Relaxed structures from a DFT study of Ba on Mg's site in Mg3CdTe4 (P-43m)

They can include metastable forms and reference structures, such as a clean host or a free molecule. Learned potentials proposed many of the starting structures, and made any amorphous part.

A periodic cell (BaCd6Mg17Te24), relaxed in r2SCAN+rVV10 with forces of up to 0.15 eV/Å left:
48
Lattice="6.4584 -6.4584 6.4584 6.4584 -6.4584 -6.4584 6.4584 12.9167 0" pbc="T T T"
Te 8.348 -5.07 -5.114
Te 8.122 1.609 -4.859
Te 11.254 4.831 -4.867
Te 11.257 -1.623 -4.849
Mg 9.777 -6.506 -3.26
Ba 6.45 -3.19 -3.177
Mg 12.906 -3.146 -3.232
Mg 9.8 0.104 -3.231
Mg 6.509 3.165 -3.233
Mg 12.873 3.28 -3.246
Mg 9.591 6.348 -3.236
Te 8.044 -8.034 -1.713
Te 11.265 -4.75 -1.696
Te 4.875 1.559 -1.705
Te 14.549 -1.614 -1.619
Te 11.333 1.713 -1.59
Te 8.059 4.738 -1.593
Te 10.969 7.786 -1.357
Te 8.44 -1.333 -1.335
Cd 12.929 -6.378 -0.113
Mg 3.329 3.213 -0.109
Mg 16.045 3.227 -0.119
Mg 16.144 -3.239 -0.032
Cd 12.915 0.004 0.004
Cd 6.469 6.443 -0.005
Mg 9.802 -3.223 0.108
Cd 6.474 0.072 0.088
Mg 9.692 3.223 0.05
Cd 12.912 6.366 0.087
Mg 9.588 9.658 0.095
Te 10.996 -7.825 1.311
Te 8.042 -4.773 1.607
Te 4.866 -1.69 1.604
Te 14.581 1.617 1.613
Te 11.371 -1.624 1.72
Te 8.096 1.687 1.721
Te 11.282 4.763 1.725
Te 8.016 8.067 1.71
Mg 9.592 -6.408 3.197
Mg 6.456 -3.228 3.247
Mg 9.693 -0.008 3.231
Mg 12.931 3.142 3.23
Mg 9.687 6.457 3.239
Te 8.105 -1.641 4.817
Te 11.288 1.604 4.835
Te 14.578 4.744 4.764
Te 11.282 8.088 4.819
Cd 12.916 6.367 6.354

A periodic cell (BaCd6Mg17Te24, charge +2), relaxed in r2SCAN+rVV10:
48
Lattice="6.4584 -6.4584 6.4584 6.4584 -6.4584 -6.4584 6.4584 12.9167 0" pbc="T T T"
Te 8.665 -5.212 -5.339
Te 11.252 -1.609 -4.786
Te 8.172 1.689 -4.846
Te 11.319 4.993 -4.802
Ba 6.304 -4.145 -3.356
Mg 9.432 6.345 -3.265
Mg 9.885 -6.501 -3.165
Mg 9.622 -0.001 -3.19
Mg 12.797 3.293 -3.163
Te 4.941 1.605 -1.761
Te 8.013 -7.948 -1.692
Te 8.03 -1.733 -1.749
Te 11.268 -11.202 -1.615
Te 11.305 -4.747 -1.61
Te 14.552 -1.624 -1.621
Te 11.225 1.649 -1.613
Te 7.983 4.77 -1.515
Te 10.697 7.646 -1.105
Mg 3.443 3.365 -0.206
Cd 6.535 -0.033 -0.101
Mg 9.652 -9.519 -0.049
Cd 12.95 -6.369 0.013
Mg 9.685 -3.107 -0.029
Mg 16.202 -3.133 0.012
Cd 12.916 0.033 -0.04
Cd 6.39 6.501 0.047
Mg 9.665 3.202 0.053
Cd 12.938 6.422 0.179
Mg 9.449 9.784 0.185
Te 11.305 -8.034 1.571
Te 8.092 -4.734 1.625
Te 4.883 -1.663 1.554
Te 11.286 -1.561 1.625
Te 8.044 1.605 1.633
Te 14.587 1.688 1.562
Te 11.216 4.795 1.731
Te 7.951 8.089 1.776
Mg 9.721 -6.419 3.141
Mg 12.942 -3.189 3.112
Mg 9.692 0.046 3.225
Mg 12.913 3.146 3.202
Mg 6.477 3.258 3.209
Mg 6.48 -3.197 3.276
Mg 9.664 6.51 3.292
Te 8.137 -8.138 4.69
Te 8.095 -1.575 4.821
Te 11.265 1.669 4.843
Cd 12.934 6.417 6.269

A periodic cell (BaCd6Mg17Te24, charge -2), relaxed in r2SCAN+rVV10 with forces of up to 0.11 eV/Å left:
48
Lattice="6.4584 -6.4584 6.4584 6.4584 -6.4584 -6.4584 6.4584 12.9167 0" pbc="T T T"
Te 8.381 -5.179 -5.249
Te 11.276 4.58 -4.909
Mg 9.923 6.569 -3.478
Mg 9.722 -6.513 -3.317
Mg 9.808 0.064 -3.274
Ba 6.509 -3.349 -3.167
Mg 6.608 3.188 -3.235
Mg 12.916 3.251 -3.221
Te 4.897 1.608 -1.761
Te 8.117 -8.098 -1.655
Te 11.263 -4.789 -1.73
Te 8.205 4.85 -1.747
Te 14.563 -1.653 -1.639
Te 11.333 1.656 -1.618
Te 8.445 -1.351 -1.354
Te 10.967 7.807 -1.22
Cd 12.864 -6.47 -0.122
Mg 16.139 -3.344 -0.055
Mg 3.314 3.178 -0.093
Cd 6.524 6.404 -0.105
Cd 12.88 -0.058 -0.01
Cd 6.437 0.08 0.027
Mg 16.202 3.076 -0.034
Mg 9.681 3.238 -0.049
Mg 9.492 9.76 0.029
Mg 9.794 -3.269 0.074
Cd 12.927 6.313 0.099
Cd 18.28 1.035 0.981
Te 11.023 -7.858 1.419
Te 14.544 -4.936 1.564
Te 8.103 -4.833 1.6
Te 4.875 -1.672 1.566
Te 14.448 1.605 1.59
Te 4.844 4.824 1.56
Te 11.36 -1.7 1.706
Te 8.101 1.687 1.655
Te 11.282 4.669 1.69
Te 7.989 8.048 1.654
Mg 9.67 6.414 3.12
Mg 6.463 -3.261 3.156
Mg 9.685 -0.036 3.172
Mg 6.457 3.283 3.208
Mg 9.543 -6.511 3.305
Mg 12.999 3.2 3.31
Te 11.256 8.058 4.593
Te 8.098 -1.668 4.775
Te 11.279 1.547 4.767
Te 14.394 4.893 4.905

A periodic cell (BaCd6Mg17Te24, charge -1, atomic moments summing to 0.4 μB), relaxed in r2SCAN+rVV10 with forces of up to 0.12 eV/Å left:
48
Lattice="6.4584 -6.4584 6.4584 6.4584 -6.4584 -6.4584 6.4584 12.9167 0" pbc="T T T"
Te 8.483 -5.197 -5.264
Te 11.203 4.642 -4.859
Mg 9.793 -6.54 -3.297
Mg 6.562 3.145 -3.257
Mg 9.688 6.351 -3.296
Ba 6.62 -3.373 -3.215
Mg 12.901 -3.176 -3.248
Mg 9.803 0.076 -3.245
Mg 12.926 3.249 -3.242
Te 4.884 1.554 -1.778
Te 8.029 -7.995 -1.704
Te 11.266 -4.788 -1.702
Te 14.535 -1.624 -1.646
Te 11.35 1.681 -1.609
Te 8.083 4.759 -1.627
Te 10.943 7.845 -1.357
Te 8.421 -1.338 -1.346
Mg 3.346 3.204 -0.159
Mg 16.076 3.226 -0.151
Cd 12.871 -6.453 -0.083
Mg 16.127 -3.311 -0.115
Cd 12.918 -0.002 0.021
Mg 9.694 3.21 0.007
Cd 6.465 6.444 -0.032
Mg 9.488 9.768 -0.019
Mg 9.796 -3.236 0.081
Cd 6.423 0.073 0.055
Cd 12.853 6.405 0.091
Cd 18.588 0.751 0.752
Te 11.039 -7.931 1.416
Te 14.581 -4.907 1.557
Te 8.107 -4.833 1.596
Te 4.882 -1.73 1.565
Te 14.593 1.613 1.593
Te 4.807 4.818 1.583
Te 11.379 -1.663 1.705
Te 8.089 1.673 1.684
Te 11.301 4.698 1.695
Te 8.031 8.063 1.655
Mg 6.496 -3.266 3.182
Mg 9.69 -0.03 3.192
Mg 9.677 6.406 3.155
Mg 9.533 -6.549 3.279
Mg 13.046 3.198 3.277
Te 11.212 8.118 4.667
Te 8.092 -1.649 4.791
Te 11.307 1.577 4.759
Te 14.347 4.924 4.918

A periodic cell (BaCd6Mg17Te24, charge +1, atomic moments summing to 0.6 μB), relaxed in r2SCAN+rVV10:
48
Lattice="6.4584 -6.4584 6.4584 6.4584 -6.4584 -6.4584 6.4584 12.9167 0" pbc="T T T"
Te 8.069 -4.83 -4.854
Te 11.291 4.81 -4.924
Mg 9.721 -6.47 -3.387
Mg 9.86 0.181 -3.372
Mg 9.538 6.256 -3.368
Mg 12.906 3.306 -3.258
Mg 12.874 -3.15 -3.205
Mg 6.474 3.119 -3.219
Ba 6.43 -3.117 -2.502
Te 8.142 -8.07 -1.721
Te 11.269 -4.843 -1.717
Te 4.773 1.568 -1.692
Te 14.558 -1.621 -1.641
Te 11.357 1.732 -1.599
Te 8.051 4.692 -1.604
Te 8.649 -1.128 -1.253
Te 10.802 7.615 -1.319
Mg 9.704 -9.682 -0.068
Cd 12.903 -6.492 -0.099
Mg 16.138 -3.256 -0.051
Cd 12.955 0.032 -0.019
Mg 3.19 3.171 -0.042
Cd 12.95 6.315 0.01
Cd 6.446 6.401 -0.046
Mg 9.901 -3.24 0.074
Cd 6.465 0.155 0.059
Mg 9.706 3.219 0.054
Mg 9.498 9.66 0.062
Te 11.23 -8.046 1.534
Te 8.047 -4.756 1.485
Te 4.854 -1.684 1.486
Te 14.527 -4.849 1.552
Te 14.591 1.656 1.607
Te 4.788 4.792 1.577
Te 11.411 -1.599 1.7
Te 8.098 1.703 1.738
Te 11.302 4.776 1.706
Te 7.986 8.027 1.684
Mg 9.617 -6.435 3.069
Mg 6.446 -3.222 3.168
Mg 9.693 -0.035 3.222
Mg 9.691 6.465 3.222
Mg 12.957 3.17 3.261
Te 8.116 -8.076 4.764
Te 4.836 -4.81 4.763
Te 8.094 -1.675 4.768
Te 11.284 1.601 4.808
Cd 6.473 -6.431 6.393

A periodic cell (BaCd6Mg17Te24, charge +2), relaxed in r2SCAN+rVV10 with forces of up to 0.14 eV/Å left:
48
Lattice="6.4584 -6.4584 6.4584 6.4584 -6.4584 -6.4584 6.4584 12.9167 0" pbc="T T T"
Te 11.27 4.762 -4.856
Te 8.135 1.471 -4.771
Te 8.12 -4.006 -4.032
Mg 10.137 0.006 -3.576
Mg 9.65 6.451 -3.362
Mg 6.487 3.11 -3.218
Mg 12.863 3.209 -3.193
Mg 9.577 -6.299 -3.098
Te 8.989 -2.105 -2.128
Ba 5.706 -1.902 -1.939
Te 8.191 4.71 -1.788
Te 11.626 -5.056 -1.745
Te 14.456 4.872 -1.69
Te 14.657 -1.648 -1.574
Te 11.3 1.546 -1.62
Te 4.679 1.583 -1.636
Te 11.05 7.97 -1.581
Cd 6.645 6.445 -0.263
Mg 9.742 3.226 -0.066
Mg 16.021 3.264 -0.06
Mg 10.061 -3.612 -0.01
Mg 16.125 -3.366 0.021
Cd 12.933 -0.088 -0.004
Cd 12.771 6.406 -0.042
Mg 9.433 9.485 0.049
Cd 13.053 -6.669 0.052
Mg 3.216 3.274 0.156
Cd 5.968 0.663 0.69
Te 7.896 -4.632 1.401
Te 5.189 4.716 1.397
Te 11.021 -7.929 1.484
Te 11.335 -1.78 1.606
Te 4.575 -1.584 1.606
Te 14.516 1.619 1.56
Te 8.295 1.596 1.684
Te 11.259 4.78 1.665
Te 7.942 7.992 1.711
Mg 9.378 -6.289 2.98
Mg 6.386 -3.113 3.158
Mg 12.912 3.164 3.174
Mg 9.675 6.449 3.205
Mg 9.782 -0.182 3.263
Mg 6.647 3.253 3.261
Te 8.142 -8.103 4.739
Te 4.78 -4.727 4.754
Te 8.148 -1.791 4.813
Te 11.294 1.586 4.784
Cd 12.511 6.102 6.016

A periodic cell (BaCd6Mg17Te24, charge +1, net moment 1 μB), relaxed in HSE06:
48
Lattice="6.4584 -6.4584 6.4584 6.4584 -6.4584 -6.4584 6.4584 12.9167 0" pbc="T T T"
Te 8.087 -4.846 -4.871
Te 11.289 4.81 -4.916
Mg 9.725 -6.472 -3.378
Mg 9.87 0.191 -3.376
Mg 9.531 6.254 -3.365
Mg 12.904 3.299 -3.256
Mg 12.883 -3.154 -3.211
Mg 6.47 3.128 -3.227
Ba 6.416 -3.142 -2.503
Te 8.137 -8.068 -1.72
Te 11.273 -4.84 -1.715
Te 4.778 1.57 -1.695
Te 14.556 -1.617 -1.642
Te 11.356 1.731 -1.596
Te 8.045 4.694 -1.607
Te 10.801 7.61 -1.312
Te 8.649 -1.113 -1.249
Mg 9.698 -9.683 -0.069
Cd 12.909 -6.487 -0.097
Mg 16.143 -3.251 -0.057
Cd 12.958 0.032 -0.02
Mg 3.196 3.181 -0.045
Cd 12.952 6.302 0.018
Cd 6.445 6.402 -0.044
Mg 9.907 -3.243 0.077
Cd 6.454 0.17 0.066
Mg 9.705 3.224 0.05
Mg 9.49 9.661 0.066
Te 11.219 -8.032 1.519
Te 8.046 -4.762 1.486
Te 4.856 -1.685 1.482
Te 14.534 -4.844 1.555
Te 14.59 1.65 1.606
Te 4.79 4.797 1.582
Te 11.404 -1.596 1.694
Te 8.106 1.694 1.729
Te 11.3 4.778 1.704
Te 7.985 8.029 1.683
Mg 9.617 -6.437 3.079
Mg 6.445 -3.225 3.171
Mg 9.698 -0.03 3.229
Mg 9.69 6.465 3.222
Mg 12.954 3.168 3.254
Te 8.11 -8.08 4.767
Te 4.835 -4.813 4.767
Te 8.091 -1.673 4.766
Te 11.292 1.601 4.811
Cd 6.47 -6.438 6.395

A periodic cell (BaCd6Mg17Te24), relaxed in HSE06:
48
Lattice="6.4584 -6.4584 6.4584 6.4584 -6.4584 -6.4584 6.4584 12.9167 0" pbc="T T T"
Te 8.329 -5.051 -5.096
Te 8.123 1.605 -4.864
Te 11.254 4.837 -4.87
Te 11.254 -1.625 -4.85
Mg 9.772 -6.501 -3.265
Ba 6.449 -3.195 -3.174
Mg 12.904 -3.145 -3.231
Mg 9.796 0.1 -3.228
Mg 6.511 3.161 -3.236
Mg 12.87 3.284 -3.247
Mg 9.594 6.352 -3.232
Te 8.043 -8.032 -1.712
Te 11.263 -4.75 -1.696
Te 4.876 1.557 -1.703
Te 14.549 -1.614 -1.62
Te 11.333 1.712 -1.59
Te 8.058 4.738 -1.593
Te 8.419 -1.35 -1.355
Te 10.985 7.803 -1.371
Cd 12.926 -6.382 -0.113
Mg 3.324 3.209 -0.108
Mg 16.049 3.233 -0.116
Mg 16.145 -3.238 -0.033
Cd 12.916 0.005 0.005
Cd 6.468 6.439 -0.001
Mg 9.797 -3.219 0.103
Cd 6.477 0.07 0.087
Mg 9.692 3.223 0.054
Cd 12.909 6.37 0.082
Mg 9.592 9.656 0.094
Te 11.019 -7.847 1.331
Te 8.043 -4.775 1.605
Te 4.866 -1.685 1.604
Te 14.584 1.618 1.614
Te 11.371 -1.624 1.717
Te 8.094 1.687 1.724
Te 11.286 4.764 1.724
Te 8.015 8.069 1.709
Mg 9.597 -6.413 3.191
Mg 6.454 -3.229 3.245
Mg 9.694 -0.009 3.235
Mg 12.933 3.142 3.232
Mg 9.687 6.458 3.238
Te 8.103 -1.644 4.817
Te 11.29 1.603 4.838
Te 14.581 4.744 4.766
Te 11.28 8.088 4.82
Cd 12.919 6.372 6.355

A periodic cell (BaCd6Mg17Te24, charge +1, net moment 1 μB), relaxed in HSE06:
48
Lattice="6.4584 -6.4584 6.4584 6.4584 -6.4584 -6.4584 6.4584 12.9167 0" pbc="T T T"
Te 8.168 -4.962 -4.989
Te 11.233 4.796 -4.876
Mg 9.866 0.151 -3.391
Mg 9.682 -6.532 -3.318
Mg 12.853 3.245 -3.271
Mg 9.618 6.368 -3.266
Mg 12.869 -3.162 -3.214
Mg 6.518 3.148 -3.209
Ba 6.642 -2.915 -2.909
Te 11.225 -4.818 -1.725
Te 4.836 1.528 -1.725
Te 14.49 4.823 -1.708
Te 14.542 -1.639 -1.643
Te 8.075 4.753 -1.617
Te 11.304 1.651 -1.538
Te 11.057 7.881 -1.493
Te 8.729 -1.042 -1.111
Cd 12.88 -6.463 -0.13
Mg 3.243 3.145 -0.105
Mg 16.072 3.191 -0.118
Mg 16.128 -3.262 -0.045
Cd 12.985 -0.02 0.025
Cd 6.457 6.421 -0.028
Cd 12.877 6.368 0.009
Mg 9.568 9.618 0.035
Mg 9.671 3.255 0.059
Mg 9.902 -3.3 0.157
Cd 6.388 0.15 0.154
Te 11.075 -7.964 1.396
Te 8.033 -4.784 1.543
Te 14.522 -4.877 1.563
Te 4.838 -1.703 1.563
Te 14.575 1.631 1.622
Te 4.784 4.773 1.564
Te 11.396 -1.614 1.73
Te 8.101 1.693 1.74
Te 11.286 4.783 1.692
Te 8.005 8.04 1.68
Mg 9.566 -6.462 3.139
Mg 6.444 -3.247 3.214
Mg 12.919 3.162 3.23
Mg 9.678 6.45 3.22
Mg 9.692 -0.024 3.254
Te 8.089 -1.673 4.788
Te 11.283 1.599 4.828
Te 14.549 4.772 4.779
Te 11.277 8.071 4.786
Cd 12.882 6.384 6.382

A periodic cell (BaCd6Mg17Te24, charge +2), relaxed in HSE06:
48
Lattice="6.4584 -6.4584 6.4584 6.4584 -6.4584 -6.4584 6.4584 12.9167 0" pbc="T T T"
Te 8.663 -5.222 -5.343
Te 11.256 -1.61 -4.789
Te 8.17 1.69 -4.844
Te 11.319 4.993 -4.804
Ba 6.326 -4.14 -3.337
Mg 9.429 6.349 -3.272
Mg 9.893 -6.504 -3.163
Mg 9.631 0.003 -3.195
Mg 12.799 3.297 -3.16
Te 4.938 1.6 -1.755
Te 8.015 -7.943 -1.689
Te 8.052 -1.718 -1.728
Te 11.271 -11.207 -1.621
Te 11.308 -4.754 -1.611
Te 14.551 -1.617 -1.62
Te 11.226 1.654 -1.613
Te 7.983 4.78 -1.523
Te 10.686 7.636 -1.096
Mg 3.446 3.365 -0.205
Mg 9.647 -9.53 -0.053
Cd 6.544 -0.027 -0.099
Cd 12.958 -6.369 0.011
Mg 9.694 -3.117 -0.022
Mg 16.194 -3.136 0.01
Cd 12.908 0.03 -0.044
Mg 9.657 3.199 0.046
Cd 6.387 6.503 0.047
Cd 12.942 6.416 0.186
Mg 9.445 9.783 0.19
Te 4.884 -1.664 1.548
Te 11.284 -8.022 1.551
Te 8.088 -4.741 1.625
Te 11.288 -1.56 1.627
Te 8.048 1.607 1.635
Te 14.576 1.688 1.564
Te 11.21 4.799 1.723
Te 7.946 8.094 1.775
Mg 9.719 -6.418 3.141
Mg 12.937 -3.194 3.113
Mg 9.69 0.045 3.227
Mg 12.91 3.153 3.204
Mg 6.478 3.259 3.213
Mg 6.485 -3.197 3.273
Mg 9.657 6.51 3.29
Te 8.141 -8.136 4.698
Te 8.097 -1.581 4.822
Te 11.269 1.671 4.844
Cd 12.928 6.411 6.257

A periodic cell (BaCd6Mg17Te24, charge -2), relaxed in HSE06:
48
Lattice="6.4584 -6.4584 6.4584 6.4584 -6.4584 -6.4584 6.4584 12.9167 0" pbc="T T T"
Te 8.379 -5.139 -5.2
Te 11.258 4.57 -4.897
Mg 9.919 6.567 -3.47
Mg 9.727 -6.513 -3.306
Mg 9.808 0.065 -3.277
Ba 6.481 -3.34 -3.176
Mg 6.603 3.186 -3.236
Mg 12.918 3.25 -3.217
Te 4.897 1.602 -1.755
Te 8.123 -8.103 -1.65
Te 11.273 -4.788 -1.727
Te 8.199 4.85 -1.745
Te 14.555 -1.649 -1.643
Te 11.327 1.658 -1.617
Te 8.432 -1.363 -1.377
Te 10.984 7.805 -1.233
Cd 12.871 -6.467 -0.12
Mg 16.133 -3.342 -0.064
Mg 3.318 3.178 -0.089
Cd 6.524 6.405 -0.106
Cd 12.88 -0.05 -0.01
Cd 6.444 0.073 0.025
Mg 16.205 3.077 -0.02
Mg 9.679 3.241 -0.045
Mg 9.503 9.746 0.028
Mg 9.79 -3.267 0.064
Cd 12.934 6.31 0.091
Cd 18.301 1.009 0.968
Te 11.032 -7.859 1.416
Te 14.545 -4.933 1.562
Te 8.1 -4.832 1.596
Te 4.872 -1.669 1.563
Te 14.453 1.601 1.595
Te 4.847 4.829 1.559
Te 11.359 -1.7 1.699
Te 8.099 1.685 1.657
Te 11.281 4.676 1.692
Te 7.988 8.047 1.651
Mg 9.668 6.419 3.124
Mg 6.458 -3.258 3.155
Mg 9.68 -0.042 3.174
Mg 6.455 3.286 3.202
Mg 9.546 -6.508 3.295
Mg 12.998 3.203 3.311
Te 11.245 8.072 4.595
Te 8.097 -1.674 4.78
Te 11.278 1.544 4.766
Te 14.42 4.882 4.9

A periodic cell (BaCd6Mg17Te24, charge -1, net moment 1 μB), relaxed in HSE06:
48
Lattice="6.4584 -6.4584 6.4584 6.4584 -6.4584 -6.4584 6.4584 12.9167 0" pbc="T T T"
Te 8.476 -5.176 -5.237
Te 11.192 4.648 -4.849
Mg 9.795 -6.541 -3.292
Mg 6.561 3.148 -3.261
Mg 9.688 6.364 -3.288
Ba 6.605 -3.375 -3.232
Mg 12.9 -3.178 -3.248
Mg 9.8 0.076 -3.244
Mg 12.922 3.251 -3.239
Te 4.886 1.556 -1.774
Te 8.031 -7.999 -1.7
Te 11.27 -4.788 -1.697
Te 14.536 -1.63 -1.646
Te 11.346 1.681 -1.607
Te 8.08 4.763 -1.629
Te 8.409 -1.358 -1.368
Te 10.963 7.857 -1.368
Mg 3.348 3.204 -0.153
Cd 12.87 -6.456 -0.079
Mg 16.129 -3.311 -0.111
Mg 16.079 3.229 -0.138
Cd 12.921 -0.002 0.016
Cd 6.429 0.068 0.049
Mg 9.69 3.212 0.008
Cd 6.465 6.443 -0.033
Mg 9.494 9.763 -0.018
Mg 9.792 -3.236 0.079
Cd 12.853 6.404 0.087
Cd 18.607 0.729 0.724
Te 11.054 -7.939 1.425
Te 14.581 -4.906 1.556
Te 8.103 -4.837 1.595
Te 4.881 -1.726 1.565
Te 14.59 1.61 1.594
Te 4.809 4.821 1.586
Te 11.377 -1.66 1.699
Te 8.087 1.67 1.684
Te 11.298 4.703 1.696
Te 8.028 8.066 1.653
Mg 6.494 -3.265 3.183
Mg 9.687 -0.033 3.197
Mg 9.672 6.409 3.157
Mg 9.538 -6.549 3.274
Mg 13.042 3.2 3.276
Te 11.202 8.127 4.667
Te 8.091 -1.653 4.796
Te 11.307 1.578 4.758
Te 14.363 4.915 4.912

A periodic cell (BaCd6Mg17Te24, charge +2), relaxed in HSE06:
48
Lattice="6.4584 -6.4584 6.4584 6.4584 -6.4584 -6.4584 6.4584 12.9167 0" pbc="T T T"
Te 11.266 4.765 -4.856
Te 8.142 1.478 -4.778
Te 8.154 -4.012 -4.04
Mg 10.128 0.001 -3.568
Mg 9.642 6.45 -3.356
Mg 6.491 3.105 -3.221
Mg 12.862 3.208 -3.195
Mg 9.595 -6.305 -3.092
Te 8.956 -2.134 -2.161
Ba 5.685 -1.907 -1.947
Te 8.184 4.709 -1.781
Te 11.619 -5.036 -1.736
Te 14.456 4.873 -1.69
Te 14.658 -1.647 -1.57
Te 11.302 1.546 -1.622
Te 4.691 1.57 -1.638
Te 11.041 7.968 -1.565
Cd 6.637 6.44 -0.253
Mg 9.742 3.224 -0.067
Mg 16.018 3.262 -0.058
Cd 13.054 -6.652 0.046
Mg 10.051 -3.594 -0.014
Mg 16.132 -3.364 0.018
Cd 12.931 -0.091 -0.004
Cd 12.776 6.408 -0.037
Mg 3.231 3.278 0.144
Mg 9.426 9.492 0.059
Cd 5.97 0.661 0.683
Te 7.903 -4.636 1.406
Te 5.184 4.716 1.411
Te 11.023 -7.919 1.475
Te 11.338 -1.781 1.611
Te 4.59 -1.582 1.6
Te 14.512 1.617 1.562
Te 8.289 1.603 1.689
Te 11.259 4.78 1.662
Te 7.942 7.988 1.714
Mg 9.383 -6.289 2.981
Mg 6.39 -3.117 3.158
Mg 12.911 3.165 3.174
Mg 9.676 6.444 3.206
Mg 9.783 -0.179 3.263
Mg 6.652 3.256 3.265
Te 8.14 -8.102 4.738
Te 4.776 -4.729 4.752
Te 8.148 -1.786 4.814
Te 11.298 1.584 4.784
Cd 12.502 6.098 6.011

A periodic cell (BaCd6Mg17Te24, charge +1, net moment 1 μB), relaxed in DD-RSH-CAM:
48
Lattice="6.4584 -6.4584 6.4584 6.4584 -6.4584 -6.4584 6.4584 12.9167 0" pbc="T T T"
Te 8.096 -4.845 -4.87
Te 11.285 4.805 -4.91
Mg 9.727 -6.473 -3.376
Mg 9.874 0.194 -3.379
Mg 9.529 6.253 -3.366
Mg 12.904 3.297 -3.255
Mg 12.885 -3.156 -3.214
Mg 6.469 3.13 -3.228
Ba 6.414 -3.145 -2.503
Te 8.142 -8.072 -1.725
Te 11.271 -4.834 -1.718
Te 4.775 1.575 -1.7
Te 14.558 -1.622 -1.646
Te 11.35 1.735 -1.599
Te 8.049 4.688 -1.611
Te 8.658 -1.111 -1.25
Te 10.795 7.61 -1.313
Mg 9.696 -9.685 -0.07
Cd 12.911 -6.486 -0.098
Mg 16.143 -3.251 -0.058
Cd 12.958 0.031 -0.021
Mg 3.198 3.183 -0.046
Cd 12.954 6.296 0.022
Cd 6.446 6.402 -0.045
Mg 9.909 -3.245 0.079
Cd 6.451 0.177 0.071
Mg 9.705 3.225 0.051
Mg 9.487 9.661 0.067
Te 11.211 -8.033 1.52
Te 8.05 -4.758 1.489
Te 4.852 -1.689 1.484
Te 14.538 -4.838 1.559
Te 14.592 1.654 1.61
Te 4.787 4.793 1.586
Te 11.398 -1.6 1.697
Te 8.113 1.696 1.731
Te 11.295 4.774 1.707
Te 7.99 8.034 1.688
Mg 9.616 -6.436 3.081
Mg 6.445 -3.226 3.171
Mg 9.699 -0.029 3.23
Mg 9.688 6.464 3.222
Mg 12.952 3.169 3.253
Te 8.114 -8.085 4.763
Te 4.83 -4.809 4.762
Te 8.095 -1.677 4.761
Te 11.289 1.605 4.808
Cd 6.468 -6.439 6.394

A periodic cell (BaCd6Mg17Te24), relaxed in DD-RSH-CAM:
48
Lattice="6.4584 -6.4584 6.4584 6.4584 -6.4584 -6.4584 6.4584 12.9167 0" pbc="T T T"
Te 8.334 -5.048 -5.093
Te 8.127 1.609 -4.859
Te 11.25 4.834 -4.866
Te 11.251 -1.628 -4.846
Mg 9.772 -6.501 -3.265
Ba 6.447 -3.197 -3.174
Mg 12.904 -3.146 -3.231
Mg 9.797 0.1 -3.228
Mg 6.511 3.161 -3.236
Mg 12.87 3.284 -3.246
Mg 9.592 6.351 -3.232
Te 8.048 -8.036 -1.717
Te 11.259 -4.746 -1.699
Te 4.872 1.561 -1.707
Te 14.552 -1.619 -1.624
Te 11.329 1.716 -1.594
Te 8.061 4.733 -1.597
Te 8.423 -1.353 -1.359
Te 10.979 7.804 -1.373
Cd 12.927 -6.381 -0.114
Mg 3.325 3.209 -0.108
Mg 16.048 3.233 -0.116
Mg 16.146 -3.238 -0.032
Cd 12.915 0.004 0.005
Cd 6.469 6.439 -0.002
Mg 9.797 -3.218 0.103
Cd 6.478 0.072 0.088
Mg 9.692 3.224 0.054
Cd 12.91 6.369 0.083
Mg 9.592 9.656 0.095
Te 11.014 -7.849 1.334
Te 8.047 -4.77 1.609
Te 4.862 -1.689 1.608
Te 14.587 1.622 1.617
Te 11.367 -1.629 1.721
Te 8.099 1.691 1.728
Te 11.281 4.761 1.728
Te 8.019 8.073 1.714
Mg 9.597 -6.413 3.191
Mg 6.454 -3.23 3.245
Mg 9.695 -0.009 3.235
Mg 12.933 3.143 3.232
Mg 9.686 6.458 3.238
Te 8.108 -1.648 4.812
Te 11.286 1.607 4.834
Te 14.586 4.74 4.763
Te 11.275 8.093 4.816
Cd 12.919 6.372 6.355

A periodic cell (BaCd6Mg17Te24, charge -1, net moment 1 μB), relaxed in DD-RSH-CAM:
48
Lattice="6.4584 -6.4584 6.4584 6.4584 -6.4584 -6.4584 6.4584 12.9167 0" pbc="T T T"
Te 8.483 -5.166 -5.227
Te 8.126 1.557 -4.899
Te 11.184 4.644 -4.843
Mg 9.797 -6.542 -3.292
Mg 6.56 3.148 -3.263
Mg 9.685 6.366 -3.286
Ba 6.6 -3.371 -3.229
Mg 12.899 -3.179 -3.248
Mg 9.802 0.077 -3.245
Mg 12.921 3.252 -3.239
Te 4.883 1.56 -1.777
Te 8.035 -8.003 -1.705
Te 11.267 -4.784 -1.7
Te 14.539 -1.635 -1.65
Te 11.341 1.685 -1.611
Te 8.082 4.756 -1.632
Te 8.418 -1.358 -1.37
Te 10.958 7.858 -1.368
Mg 3.35 3.204 -0.154
Cd 12.872 -6.455 -0.08
Mg 16.13 -3.31 -0.111
Mg 16.077 3.231 -0.135
Cd 12.92 -0.002 0.015
Cd 6.431 0.068 0.05
Mg 9.69 3.212 0.009
Cd 6.466 6.443 -0.033
Mg 9.494 9.761 -0.013
Mg 9.793 -3.236 0.079
Cd 12.854 6.402 0.088
Cd 18.623 0.706 0.702
Te 11.048 -7.939 1.427
Te 8.106 -4.831 1.597
Te 4.878 -1.729 1.57
Te 14.592 1.615 1.599
Te 4.806 4.817 1.59
Te 11.373 -1.664 1.702
Te 8.091 1.674 1.688
Te 11.291 4.7 1.699
Te 8.03 8.07 1.659
Mg 6.494 -3.265 3.183
Mg 9.688 -0.033 3.196
Mg 9.671 6.41 3.158
Mg 9.539 -6.544 3.273
Mg 13.037 3.201 3.276
Te 11.195 8.133 4.661
Te 8.095 -1.658 4.792
Te 11.302 1.58 4.755
Te 14.369 4.911 4.909
